clean Si(001)-2×1, with its top layer of Ge, reaction P (adatom) + Ge (top layer) → P (top layer) + Ge (adatom) (an adatom's exchange into the top layer), 2.36 nm² cell
functional: transition-state theory on rev-vdW-DF2//r²SCAN+rVV10
remark: not checked against measurements
decadic logarithm of the kinetic constant for passing over the barrier, k in s⁻¹, at 400 °C: 8.9
decadic logarithm of the kinetic constant for passing over the barrier, k in s⁻¹, at 600 °C: 9.8
decadic logarithm of the kinetic constant for passing over the barrier, k in s⁻¹, at 800 °C: 10.4
decadic logarithm of the kinetic constant for passing over the barrier, k in s⁻¹, at 1000 °C: 10.8

beta-silicon nitride, Ta_i center, in its lowest form at each charge
functional: HSE06
remark: the supercell may bias an open shell's anisotropy; not checked against measurements
minimum principal component of the elastic dipole tensor for q = 0 (positive = expansive): 0.5 eV
second-largest principal component of the elastic dipole tensor for charge state 0 (positive if the defect expands the lattice): 0.5 eV
maximum eigenvalue of the elastic dipole tensor P_ij for q = 0 (positive = expansive): 18.8 eV

wurtzite GaN in P63mc, Li on Ga's site, charge -1, spin 1/2, about C3v symmetry, nucleus: N with 3 Ga at 1.94 Å, with the most spin
functional: r²SCAN on HSE06 geometries
e²Qq/h (¹⁴N): 3.56 MHz
net spin within the atom's Voronoi cell: 0.707 electrons

CuAu-I ordered In0.5Ga0.5As, H_i center, an ordered alloy, in its lowest form at each charge
functional: HSE06
remark: not checked against measurements
relaxation volume for q = +1, E_F at the VBM: 15.1 Å^3
charge-state +1 relaxation volume, Fermi level pinned to the conduction band edge: 31.7 Å^3
change in formation energy per unit tensile biaxial strain in the (001) plane for charge state +1 with the Fermi level at the valence band maximum: -111 meV/%
minimum strain derivative of the defect formation energy over orientations, uniaxial tension along [100] of the tetragonal cell, charge state +1, Fermi level at the VBM: -76 meV/%
maximum strain derivative of the defect formation energy over orientations, uniaxial tension along [100] of the tetragonal cell, charge state +1, Fermi level at the VBM: -33 meV/%

gaseous HfF2(OH)2, name: difluorodihydroxohafnium
functional: ωB97M-V//ωB97X-D3(BJ)
remark: the ion is at best metastable
weight of Hf-centered 6s orbitals in the relaxed anion's excess-electron orbital: 41 %
weight of Hf-centered 5d orbitals in the relaxed anion's excess-electron orbital: 38 %
weight of O-centered 2p orbitals in the relaxed anion's excess-electron orbital: 4 %
portion of the geometry-optimised anion's extra-electron orbital falling outside the shells occupied in the free atoms: 15 %
RMS orbital radius of the additional electron in the relaxed negative ion: 2.0 angstrom

amorphous In-Ga-Zn-O (In:Ga:Zn = 5:1:3), O atom (bonded to 1 In, 1 Ga and 1 Zn; 3.73 Å from the defect) at interstitial H (charge -1; as a hydroxyl; nearest metals Zn at 2.4 Å, Zn at 2.5 Å, In at 2.5 Å, In at 2.9 Å and In at 3.3 Å)
functional: r2SCAN
remark: such values missed their lab check; a learned potential made the glass; it may ionize in a larger cell; metals trap two of the electrons, and in HSE06 such forms are almost never as stable as charge +1; includes a lasting rearrangement of the glass
¹⁷O quadrupolar coupling constant C_Q: 5.19 MHz
asymmetry parameter of the nuclear quadrupole interaction: 0.65

conversion of the ring species cyclo[CH2CH2CH2CHCH]* to cyclo[CH2CH2CHCHCH]* with release of H* onto Al/Sc-terminated Al3Sc(111)
functional: optB88-vdW//rev-vdW-DF2
remark: not checked against measurements
energy of reaction with all species adsorbed separately: 0.15 eV

diamond cubic Si in Fd-3m, vacancy of Si, net spin 0 μB at charge 0 and 1 μB at charge -1
functional: r2SCAN
remark: the spin is unsure; such values missed their lab check
reorganization energy in charge state 0, from the optimized geometry of charge state -1: 0.13 eV
Huang-Rhys parameter for charge state 0, from the relaxed geometry of charge state -1: 9.8
energy of the effective phonon mode at charge 0, 1D configuration coordinate for the 0/-1 transition: 13 meV
reorganization energy in charge state -1, from the optimized geometry of charge state 0: 0.12 eV
Huang-Rhys parameter for charge state -1, from the relaxed geometry of charge state 0: 8.0
energy of the effective phonon mode at charge -1, 1D configuration coordinate for the 0/-1 transition: 15 meV

gas-phase reaction B(OtBu)3 → B(OtBu)2 + OtBu
functional: PBE0-D3(BJ)
remark: not checked against measurements
DH_298 (bond dissociation enthalpy): 528.2 kJ/mol
entropy of reaction at 298 K and 1 bar: 218 J/(mol K)

amorphous Ta2O5 with 4.7 OH/nm², MoCl5 adsorbed on a full inhibitor layer of (dimethylamino)trimethylsilane (bound by SiMe3(NMe2) + H* → SiC3H9* + C2H7N; 3.9 per nm²), 1.27 nm² cell
functional: transition-state theory on HSE06-D3(BJ)//r²SCAN+rVV10
remark: not checked against measurements; one patch of a glass that a learned potential made; the slab has a lower form; with estimated vibrations
log10[k_des,mol (s⁻¹)] at 250 °C: 11.6
log10[k_des,mol (s⁻¹)] at 400 °C: 12.7

CH3C(CH2)(O)C(CH)CH2 on Ru(10-11)
functional: RPBE//rev-vdW-DF2
remark: the same calculation in rev-vdW-DF2 missed its lab check
formation energy w.r.t. CH4(g) + H2O(g) + H2(g): 6.89 eV

Mg and Hf co-doped wurtzite Al0.75Sc0.25N (4.17% and 4.17% of cation sites, respectively), stress-free, one quasi-random Al32Sc12Hf2Mg2N48 cell
functional: r²SCAN+rVV10
remark: not checked against measurements
unit-cell parameter a: 3.254 angstrom
c-axis lattice constant: 5.005 angstrom

ligand-exchange pathway from TaF5 + Al(CH3)2Cl to TaClF4 + Al(CH3)2F in the gas phase
functional: collision-limit rate theory on ωB97M-V//ωB97X-D3(BJ)
remark: not checked against measurements; no saddle was found, and the real rate may be far lower; the pair may be trapped as a complex
upper bound on log10(k_∞/cm³ molecule⁻¹ s⁻¹) at 100 °C: -10.4
upper bound on log10(k_∞/cm³ molecule⁻¹ s⁻¹) at 200 °C: -10.1
upper bound on log10(k_∞/cm³ molecule⁻¹ s⁻¹) at 300 °C: -9.9
upper bound on log10(k_∞/cm³ molecule⁻¹ s⁻¹) at 400 °C: -9.8

single Hf atom on free-standing graphene with a V4 pore formed by removing a C atom together with its three nearest neighbours, 6 rim atoms each capped by one H
functional: RPBE on r²SCAN+rVV10 geometries
remark: the same calculation in r2SCAN+rVV10 missed its lab check
transition-state energy for penetration relative to the free atom: -2.17 eV
energy of the penetration transition state referenced to the adatom on the pristine sheet: -1.28 eV

isolated neutral K–Te diatomic system, lowest electronic state found, relative to the separate atoms
functional: scalar-relativistic ωB97M-V
remark: not checked against measurements
two-body interaction energy at 1.2 Å separation: 84.78 eV
two-body interaction energy at 1.3 Å separation: 58.09 eV
two-body interaction energy at 1.4 Å separation: 39.80 eV
two-body interaction energy at 1.5 Å separation: 27.49 eV
two-body interaction energy at 1.6 Å separation: 19.18 eV
two-body interaction energy at 1.8 Å separation: 9.257 eV

4H-silicon carbide in P6_3mc, H_i-N_i associate, 4H polytype, charge +1, spin 1/2, about Cs symmetry, nucleus: H with 1 C at 1.09 Å, part of the defect, 1.98 Å from the atom with the most spin
functional: DD-PBE0 on HSE06 geometries
A_iso(¹H): -11.6 MHz
T(¹H) (A∥ = A_iso + 2T): 5.54 MHz
net spin within the atom's Voronoi cell: 0.009 electrons

bare C54-TiSi2(001), surface Ti atom (bonded to H and 8 Si, and to C and In of the adsorbate; level with the adsorbate-free surface's top heavy atom) beside reacted InMe3 (split into C2H6In (on Si and Ti) and CH3 (on Si)), coverage 0.64 per nm²
functional: r²SCAN ΔSCF on r²SCAN+rVV10 geometries
remark: its lab check passed, but had no case like this; the thin slab distorts; the surface is metastable, as it has a lower form; its calibration, in a metal, may not carry over; other products may be lower
Ti 2p3/2 binding energy (referenced to the Fermi level, calibrated to one measured line): 454.04 eV

graphite (0001), one impact of a neutral 14 eV Ar atom, incident at 45° from the normal, on a line that passes 1.26 Å from C at the top and 0.43 Å from C at the top, slab at 0 K, depths below the host's highest atom, negative above it
functional: r²SCAN molecular dynamics
remark: one trajectory, not a mean
slab kinetic energy at 46.8 fs: 3.29 eV
slab kinetic energy at 59.1 fs: 3.35 eV
slab kinetic energy at 71.3 fs: 3.63 eV
slab kinetic energy at 83.3 fs: 3.66 eV
slab kinetic energy at 95.3 fs: 3.82 eV
slab kinetic energy at 107.3 fs: 2.94 eV

the gas-phase dissociation Mo(CO)(CNMe)⁺ → Mo(CO) + CNMe⁺, CNMe: methyl isocyanide
functional: ωB97M-V//ωB97X-D3(BJ)
remark: not checked against measurements
0 K dissociation energy: 7.61 eV

the aqueous conversion of [HfF(OH)4(H2O)]⁻ (octahedral, singlet) to [HfF(OH)4(H2O)2]⁻ (pentagonal bipyramidal, singlet), balanced by liquid water
functional: PBE0-D3(BJ)/SMD//B3LYP-D4 with no outer waters
remark: not checked against measurements
ΔG° at 25 °C: 38.1 kJ/mol

the gas-phase dissociative electron attachment e⁻ + SbF2Cl → SbFCl⁻ + F
functional: r²SCAN-D4//ωB97X-D3(BJ)
remark: not checked against measurements; a ground state's spin is unsure
E_th (thermochemical, 0 K): 3.29 eV

V_O defect in amorphous In-Ga-Zn oxide, In/Ga/Zn = 3/1/1, mean over sites
functional: DD-PBE0
remark: a learned potential made the glass; not checked against measurements; only 15 of 32 sites gave a value; in r2SCAN it would probably ionise first at most sites; a larger cell would probably lower r2SCAN's barrier at most sites
lowest single-hop barrier, charge 0, vacancy moving: 1.75 eV

O vacancy in the vicinity of the a-Al2O3/a-HfO2 interface, 5.0 Å into the amorphous Al2O3 from interface 1, total charge +2, reaction: H in the O vacancy + H on a nearby anion → the vacancy + H2
functional: HSE06 + transition-state theory with a kT/h prefactor
remark: one path at one site in one model; not checked against measurements
log10 of the ZPE-corrected forward rate constant in s⁻¹ at 125 °C: -2.3
log10 of the ZPE-corrected forward rate constant in s⁻¹ at 400 °C: 4.1
decadic logarithm of the ZPVE-corrected rate constant of the reverse reaction in s⁻¹ at 125 °C: 9.9
decadic logarithm of the ZPVE-corrected rate constant of the reverse reaction in s⁻¹ at 400 °C: 11.4

gaseous Bi(SiH3)3, name: tris(silyl)bismuth
functional: ωB97M-V//ωB97X-D3(BJ)
E(cation//cation) − E(cation//neutral): -1.07 eV